With PBEsol ΔSCF on HSE06 geometries, we obtain for an O atom (bonded to 2 Si at 1.63 to 1.70 Å with an angle of 148°; 2.2 Å from the defect's centre; 1.8 Å into the Si from the interface) at a Si vacancy (charge 0; 2.1 Å into the Si from the interface) in a stack of SiO2 on Si(001) under 1.5% biaxial tension (remark: atoms' shifts narrowly missed their lab check; one small model of the interface; atoms move off their sites) a change in the same atom's O 1s binding energy on introducing the defect of -0.50 eV, an initial-state contribution to the O 1s core-level shift relative to the same atom without the defect of -0.29 eV and a core-hole screening contribution to the O 1s shift with respect to the same atom in the absence of the defect of -0.21 eV.
With HSE06 ΔSCF on r²SCAN+rVV10 geometries, we obtain for an O atom (in a molecule with no bond to the surface; bonded to C and Si; one of 3 alike) of intact adsorbed (3-aminopropyl)triethoxysilane on α-cristobalite SiO2(101) surface with 2.4 OSi(CH3)3 and 2.4 OH groups per nm² (coverage 0.61 per nm²) (remark: not checked against measurements; one of several forms of this termination) a core-level O 1s binding-energy shift (relative to O bonded to C and Si in gaseous APTES) of -0.30 eV.